Simulation summary

The neutral Zn vacancy (V_Zn) in cubic ZnS2 (zinc disulfide) in Pa-3, #205 was studied in r2SCAN, where its change of the net moment by a vacancy equals 0.00 μB.
Within PBEsol, the neutral O vacancy (V_O) in orthorhombic potassium calcium bismuth oxide KCaBi2O6 in Pmc21, #26 is found to have a change of the net moment by a vacancy of 0.00 μB.
Within r2SCAN, the neutral O vacancy (V_O) in trigonal sodium bismuth nickel oxide NaBiNi2O6 in P312, #149 is found to have a change of the net moment by a vacancy of 0.00 μB.
Within r2SCAN, the neutral Ti vacancy (V_Ti) in tetragonal intermetallic TiPt3 in I4/mmm, #139 is found to have a change of the net moment by a vacancy of 0.00 μB.